Task: estimate the rev-vdW-DF2 result for Al1 B2 In3 N6 (#8).
Answer: near-Fermi-level density of states (DOS, window half-width ≈ 0.4 eV) 0.041 states/eV per atom

Q: What does LAK give for In3Al3N4P2 (Cm)?
A: The near-Fermi-level density of states (DOS, window half-width ≈ 0.4 eV) is 0.049 states/eV per atom.

Q: What does r2SCAN give for N6 Nb4 Ta1 V1 (#174) (uniaxial strain ε = +2% along [1-100])?
A: The near-Fermi-level density of states (DOS, window half-width ≈ 0.4 eV) is 0.193 states/eV per atom, the strain energy per atom is 5.397 meV atom⁻¹ and the uniaxial stress (+ tensile, − compressive) is 7.984 GPa.

Q: What does PBEsol give for Se10 Ta3 V1 (#8) ((001) plane strained biaxially by +1%)?
A: The near-Fermi-level density of states (DOS, window half-width ≈ 0.4 eV) is 0.504 states/eV per atom, the strain energy per atom is 1.045 meV atom⁻¹ and the direction-averaged in-plane stress σip (positive for tension) is 0.674 GPa.

Q: What does PBE give for O8 Ti1 V3 (#65)?
A: The near-Fermi-level density of states (DOS, window half-width ≈ 0.4 eV) is 0.479 states/eV per atom, the degree of spin polarisation around EF is 88.65 %, the maximum atom-resolved spin moment is 0.811 Bohr magnetons and the relative energy vs. Immm ordering is -1.330 meV atom⁻¹.

Q: What does PBEsol give for C2 Si1 V1 (#156) (using the MoSiC2 cell parameters)?
A: The near-Fermi-level density of states (DOS, window half-width ≈ 0.4 eV) is 0.461 states/eV per atom, the degree of spin polarisation around EF is 12.13 % and the maximum atom-resolved spin moment is 0.570 Bohr magnetons.

Q: What does PBE give for Zr3NbTi4Si8 (Pmm2) (+1.6% biaxial strain in the (001) plane, other dimensions held)?
A: The near-Fermi-level density of states (DOS, window half-width ≈ 0.4 eV) is 0.597 states/eV per atom, the strain energy per atom is 8.298 meV atom⁻¹ and the direction-averaged in-plane stress σip (positive for tension) is 5.176 GPa.

Q: What does PBE+D3(BJ) give for Mo1 Se8 Ta2 W1 (#156) (uniaxial strain ε = -1.5% along [11-20])?
A: The near-Fermi-level density of states (DOS, window half-width ≈ 0.4 eV) is 0.356 states/eV per atom, the strain energy per atom is 2.465 meV atom⁻¹ and the uniaxial stress (+ tensile, − compressive) is -2.520 GPa.

Q: What does LAK give for C2 Si1 Ta1 (#156) (P3m1 atomic arrangement with 12% mixed pairs)?
A: The near-Fermi-level density of states (DOS, window half-width ≈ 0.4 eV) is 0.203 states/eV per atom.

Q: What does r²SCAN+rVV10 give for Os2 Rb1 Se6 (#227)?
A: The near-Fermi-level density of states (DOS, window half-width ≈ 0.4 eV) is 0.875 states/eV per atom.

Task: estimate the r2SCAN result for InAu3O2 (Pmma) (+0.75% uniaxial strain along [001]).
Answer: near-Fermi-level density of states (DOS, window half-width ≈ 0.4 eV) 0.159 states/eV per atom, strain energy per atom -0.006 meV atom⁻¹ and uniaxial stress (+ tensile, − compressive) 0.118 GPa

Task: estimate the LDA result for Ag2 Co1 O4 Sn1 (#12) (ferromagnetic (001) planes stacked antiferromagnetically) (remark: doubtful).
Answer: near-Fermi-level density of states (DOS, window half-width ≈ 0.4 eV) 0.525 states/eV per atom

Task: estimate the PBE+D3(BJ) result for Mo1 Te4 Ti1 (#11).
Answer: near-Fermi-level density of states (DOS, window half-width ≈ 0.4 eV) 0.456 states/eV per atom

Task: estimate the r2SCAN result for Ag1 S1 (#142) (remark: doubtful).
Answer: near-Fermi-level density of states (DOS, window half-width ≈ 0.4 eV) 0.398 states/eV per atom

Task: estimate the r²SCAN+rVV10 result for Al1 C4 Si1 W6 (#187) (using the Ti6AlSiC4 cell parameters).
Answer: near-Fermi-level density of states (DOS, window half-width ≈ 0.4 eV) 0.601 states/eV per atom

Task: estimate the RPBE result for Nb1 O8 Zr3 (#115) (remark: doubtful).
Answer: near-Fermi-level density of states (DOS, window half-width ≈ 0.4 eV) 0.256 states/eV per atom